{"formula": "bare (111)-oriented aluminum surface", "case": "C atom (bonded to H and 2 C; one of 2 alike) of intact adsorbed CoCp(CO)2, 0.91 nm⁻² coverage", "xc": "r2SCAN ΔSCF on r2SCAN+rVV10 geometries", "remark": "not checked against measurements; partly dissociated, with a bond stretched by over 18%", "core-level C 1s binding-energy shift (relative to C bonded to H, 2 C and Co in gaseous CoCp(CO)2, after adding the adsorbate-free surface's work function) [eV]": -3.02, "initial-state part of the C 1s shift (relative to C bonded to H, 2 C and Co in gaseous CoCp(CO)2, after adding the adsorbate-free surface's work function) [eV]": -0.96, "final-state (screening) part of the C 1s shift (relative to C bonded to H, 2 C and Co in gaseous CoCp(CO)2, after adding the adsorbate-free surface's work function) [eV]": -2.06}
{"formula": "amorphous Al3O3N", "case": "reaction Al-N + NH3 → Al-NH2 + H-N of one molecule with one Al-N bond, at one 2.04 Å bond picked for a low transition state, with the attacked Al bonded to 1 O and 3 N, and the leaving N to 4 Al at angles of 107°, 110° and 112° to the bond, before the molecule comes", "xc": "r2SCAN+rVV10", "remark": "a learned potential made the glass", "Bader charge on the attacked Al atom [e]": 2.42, "Bader charge on the leaving N atom [e]": -2.37}